Computed values

single Al adatom at an Ag-substituted B-type step of Al(111), with every second edge atom replaced by Ag; r2SCAN+rVV10 (remark: this method missed its lab check on barriers; the adatom is metastable, as it's lower once it enters or rearranges the surface; the added element's arrangement is assumed); activation energy for adatom hopping on the upper terrace 0.010 eV; Ea for hopping along the step foot 0.380 eV; step-down diffusion barrier via the hopping mechanism, relative to the upper-edge site 0.309 eV; ES barrier for descent by hopping, E_saddle(step) − E_saddle(terrace) 0.464 eV; Eex for descent of the step (from the upper edge) 0.130 eV; Ehrlich-Schwoebel (ES) barrier, exchange mechanism, as descent saddle minus terrace saddle 0.284 eV
stibnite (antimony(III) sulfide), Br(S) center, 4c Wyckoff site, 3 Sb neighbors at an average of 2.75 Å, chemical potentials referenced to the elemental phases (Δμi = 0); r2SCAN+rVV10 with HSE06 band edges (remark: not checked against measurements); formation energy ΔEf with the Fermi level at the center of the bandgap -0.34 eV; thermodynamically stable charge state at EF = E_VBM + Eg/2 1 e
diamond cubic silicon (Fd3̄m), Sb(Si)-Te(Si) pair, charge 0, spin 1/2, about C3v symmetry, nucleus: Si with 4 Si at 2.36 Å, 4.46 Å from the atom with the most spin, mean of 3 alike; DD-PBE0 on HSE06 geometries (remark: the cell is far too small for this state; the isotropic part lacks core polarization); isotropic ²⁹Si hyperfine parameter A_iso -21.9 MHz; anisotropic HF interaction constant b for ²⁹Si (defined by A∥ = a + 2b) 0.11 MHz
aqueous-phase reaction of H2O with Si(SiH₃)(OH)₂-SiH₃ (Si cluster model) that breaks the Si-Si bond, pure water, 4 explicit water molecules added, direct reaction, no adduct formed; ωB97M-V/SMD//B3LYP-D4 (remark: this method missed its lab check; the change with temperature is unreliable); activation free energy at 80 °C (largest rise from the reactants or any earlier minimum) 99.2 kJ mol⁻¹; log10 of the Eyring rate constant per bond (s⁻¹) in pure water at 80 °C -1.8; activation free energy at 160 °C (largest rise from the reactants or any earlier minimum) 115.6 kJ mol⁻¹; log10 of the Eyring rate constant per bond (s⁻¹) in pure water at 160 °C -1.0
reactant complex of the gas-phase abstraction CuCl + GeH3 → Cu + GeH3Cl, doublet state; ωB97X-D3(BJ); molar entropy at 298 K and 1 bar referenced to the isolated reactants -127.7 J/(mol K); Cu–Ge bond length (additional bond between the reactants) 2.31 angstrom; Mayer bond order for the additional inter-reactant Cu-Ge bond 0.72; Cu–H bond length (additional bond between the reactants) 1.64 angstrom; Mayer bond order for the additional inter-reactant Cu-H bond 0.42; Hirshfeld group charge Q of the atoms originating from the first reactant -0.07 e
wurtzite AlN (P63mc), Be on Al's site next to Si on Al's site, charge 0, C1 symmetry, local vibrational mode: the highest of 2, mostly of atoms other than the defect's Si and Be, in a phonon gap; HSE06 at r2SCAN's lattice (remark: its lab check passed, but had no case like this); harmonic vibrational frequency 595 cm-1
gas-phase dissociation MnCp(CO)2(NCMe)⁻ (in loosely held pieces) → Mn(CO)2(NCMe) + Cp⁻, NCMe: acetonitrile; ωB97M-V//ωB97X-D3(BJ) (remark: not checked against measurements; the double hybrid and the other functionals disagree; the ion may have a lower form; spin-contaminated); dissociation energy D_0 2.66 eV
rutile TiO₂, clean (110) surface, ordered monolayer of the thiol C6H6S (R-SH → RS* + H*, R = phenyl, H* on a surface anion); r2SCAN+rVV10 on rev-vdW-DF2 geometries (remark: this kind of calculation missed its lab check; sensitive to the slab's thickness; at one density or more, not every molecule is bonded to the surface; at one density or more, protons moved, so the layer isn't quite the equation's product); packing density with the lowest energy per molecule among 2.61, 3.49 and 5.23 2.61 molecules/nm²